r2SCAN gives GaInLa2O6 (No. 148) an average electronic part of the relative permittivity of 4.586, an orientationally averaged refractive index in the long-wavelength limit of 2.142 and a Δn (ne − no) of -0.091. LDA gives SrCsH2F (No. 123) an average electronic part of the relative permittivity of 3.044, an orientationally averaged refractive index in the long-wavelength limit of 1.745 and a Δn (ne − no) of -0.022.